When LiCuZnSiS₄ (I4̄, tetragonal) is calculated with HSE, the theoretical band gap is 3.59 eV.

When TiO(NO₃)₂ (Fdd2, orthorhombic) is calculated with r2SCAN+U+rVV10, the volume is 11.1 Å³ per atom.

We ran r²SCAN on thortveitite-type Cd₂V₂O₇ and found that its net magnetic moment is 0.00 μB per atom.

We ran r²SCAN on CoNi₂ (P6₃/mmc, hexagonal) and found that its formation energy is 0.01 eV per atom.

When Tl₂Ce₄O₁₁ (P2₁/c, monoclinic) is calculated with HSE, the theoretical band gap is 3.04 eV.

We ran r2SCAN+rVV10 on LiMgTeBr (Pca2₁, orthorhombic) and found that its shear modulus is 8 GPa and its Young's modulus is 23 GPa.

We ran r2SCAN+rVV10 on Zn2Ti3O8 (P63mc) and found that its shear modulus is 57 GPa and its Young's modulus is 154 GPa.

We ran r2SCANh on Cu₆Cd₆Al₆GeS₁₇ (Cm, monoclinic) and found that its density is 4.09 g/cm³.

We ran HSE on ZnWN2 (P63/mmc) and found that its theoretical band gap is 1.20 eV.

We ran r²SCAN on CsBa₄Hf₂Ta₃O₁₆ (P4/mmm, tetragonal) and found that its shear modulus is 56 GPa and its Young's modulus is 143 GPa.

We ran r²SCAN on a neutral missing Nb atom in Na₃Mg₂NbO₆ (C2/m, monoclinic) and found that its change of the net moment by a vacancy is 5 μB.

When KZr₄Cu₂Si₄P₂Se₂F (I4/mmm, tetragonal) is calculated with r2SCAN+rVV10, the density is 5.07 g/cm³, the energy above competing phases is 66 meV/atom, the cohesive energy is 5.30 eV/atom and the states at Fermi level is 0.16 per eV per atom.

We ran r²SCAN on Sr₂Si₃O₈ (P2₁, monoclinic) and found that its density is 3.49 g/cm³, its energy above competing phases is 35 meV/atom and its cohesive energy is 6.28 eV/atom.

We ran G₀W₀@r2SCAN (with r2SCAN's spin-orbit coupling added) on Sr₄Bi₂O (I4mm, tetragonal) and found that its theoretical least direct gap by G0W0 with spin-orbit coupling is 1.52 eV and its theoretical excess of the least direct gap over the band gap by G0W0 with spin-orbit coupling is 0.10 eV.

We ran r²SCAN on AuTaO₄ (P2/c, monoclinic) and found that its bulk modulus is 154 GPa.

When Zn₂Be₄SeS₅ (P1, triclinic) is calculated with HSE, the complexity factor of the holes in HSE06 is 1.1, the hole mass in HSE06, in the lightest direction is 0.43 mₑ, the hole mass in HSE06, in the heaviest direction is 1.39 mₑ, the least vertical distance from the holes' band to the next, near its edge, in HSE06 is 0.05 eV, the assured complexity factor of the holes in HSE06 is 1.1 and the assured density-of-states mass of the holes in HSE06 is 0.77 mₑ.